Simulation summary

When HfTaNbAu (F-43m) is calculated with DFT (r2SCAN), the phonon-limited resistivity at 300 K is 32.7 μΩ cm.

We ran DFT (r2SCAN) on tetragonal BaIrGe3 (I4mm, no. 107) and found that its phonon-limited resistivity at 300 K is 28.3 μΩ cm.

When tetragonal Nb2TaMo2 (I4/mmm, no. 139) is calculated with DFT-PBEsol, the phonon-limited resistivity at 300 K is 7.3 μΩ cm.

We ran DFT (r2SCAN) on tetragonal CuInSb (P4/nmm, no. 129) and found that its phonon-limited resistivity at 300 K is 10.9 μΩ cm.

When tetragonal Ta4WRu3 (I4/mmm, no. 139) is calculated with DFT-PBEsol, the phonon-limited resistivity at 300 K is 66.7 μΩ cm.

We ran DFT (r2SCAN) on cubic RuPtP (F-43m, no. 216) and found that its phonon-limited resistivity at 300 K is 4.8 μΩ cm.

When hexagonal WCu5 (P-62m, no. 189) is calculated with DFT-PBEsol, the phonon-limited resistivity at 300 K is 23.9 μΩ cm.

We ran DFT-PBEsol on hexagonal V4InC2Sb (P-6m2, no. 187) and found that its phonon-limited resistivity at 300 K is 53.9 μΩ cm.

When tetragonal Ti2RuZn (P4/mmm, no. 123) is calculated with DFT (r2SCAN), the phonon-limited resistivity at 300 K is 24.0 μΩ cm.

When monoclinic ZrTa2MoSi2 (Cm, no. 8) is calculated with DFT-PBEsol, the phonon-limited resistivity at 300 K is 51.6 μΩ cm.

We ran DFT (r2SCAN) on cubic VW (Pm-3m, no. 221) (m/n superlattice, m = 1, n = 1) and found that its phonon-limited resistivity at 300 K is 7.9 μΩ cm.

We ran DFT (r2SCAN) on rhombohedral CuAgSn (R-3m, no. 166) and found that its phonon-limited resistivity at 300 K is 10.4 μΩ cm.